- SrPd4Si2 (P42/mnm): LDA (remark: doubtful: it includes the strain energy of another functional's geometry) ΔE_f -0.76 eV/atom
- ScAuSnS2Se (Cmcm): PET-MAD-S 1.6 (machine-learned potential) minimum optical phonon frequency ω_min at the Γ point (imaginary modes negative) -47.95 cm-1